When InCd3SbTe3 [R3m] is calculated with r2SCAN+rVV10, the average volume per atom is 34.8 Å³/atom.

We ran r2SCAN on the Mn-Co-Ga compound MnCoGa [P4/nmm] and found that its average volume per atom is 12.5 Å³/atom.

We ran OFR2 on the Fe-Al compound Fe2Al3 [I4/mmm] and found that its average volume per atom is 12.1 Å³/atom.

We ran r2SCAN on AlZnON [Pmc2_1] and found that its average volume per atom is 11.0 Å³/atom.

We ran r2SCAN+rVV10 on Ba3Al2O6 (barium aluminum oxide) [I4/mmm] and found that its average volume per atom is 14.6 Å³/atom.

We ran r2SCAN on Cu6NbO8 (copper niobium oxide) [I422] and found that its average volume per atom is 12.7 Å³/atom.

When the Fe-Co compound FeCo2 [I4/mmm] is calculated with OFR2, the average volume per atom is 10.9 Å³/atom.

We ran r2SCAN+rVV10 on V3WO20As4 [P2] and found that its average volume per atom is 11.5 Å³/atom.